DFT results

gold(110)/rubidium oxide (110) interface, lattice match 3 | r2SCAN+rVV10 with HSE06 band edges (remark: this method failed a lab check: a barrier's change between two metals on one substrate) | φ$_{Bn}$ 2.11 eV | φ$_{Bp}$ 0.632 eV
calcium(110)/AlGaN$_{2}$(100) [wurtzite (11-20)] interface | r2SCAN+rVV10 with HSE06 band edges (remark: this method failed a lab check: a barrier's change between two metals on one substrate) | φ$_{Bn}$ 1.85 eV | φ$_{Bp}$ 2.53 eV
LuPd(100)/silica(100) [I$\bar{4}$2d] interface, lattice match 4 | r2SCAN+rVV10 with HSE06 band edges (remark: this method failed a lab check: a barrier's change between two metals on one substrate) | φ$_{Bn}$ 2.08 eV | φ$_{Bp}$ 5.75 eV
Ti$_{3}$Se$_{4}$(10$\bar{1}$0)/ZrGeTe$_{4}$(010) interface | r2SCAN+rVV10 with HSE06 band edges (remark: this method failed a lab check: a barrier's change between two metals on one substrate) | φ$_{Bn}$ 0.458 eV | φ$_{Bp}$ 0.180 eV
TiAl on InAlAs2(110) | r2SCAN with HSE06 band edges (remark: this method failed a lab check: a barrier's change between two contacts on one III–V crystal; this method failed a lab check: a barrier's change between two nitrides or other such compounds on Si or Ge) | φ$_{Bn}$ 0.540 eV | φ$_{Bp}$ 0.820 eV
ytterbium contact on silicon(110) | r2SCAN with HSE06 band edges | φ$_{Bn}$ 0.446 eV | φ$_{Bp}$ 0.672 eV; vs observed: Yb on Si (amorphous, a-Si:H): Schottky barrier for holes 0.98 eV (film, hydrogenated amorphous Si, p-type, no intentional insulating layer, dark I-V)
zirconium carbide contact on InGaP$_{2}$(110) | r2SCAN with HSE06 band edges (remark: this method failed a lab check: a barrier's change between two contacts on one III–V crystal; this method failed a lab check: a barrier's change between two nitrides or other such compounds on Si or Ge) | φ$_{Bn}$ 0.682 eV | φ$_{Bp}$ 1.05 eV
β-gallia-type gallium oxide (010) covered by zinc(0001) | r2SCAN+rVV10 with HSE06 band edges | φ$_{Bn}$ 1.12 eV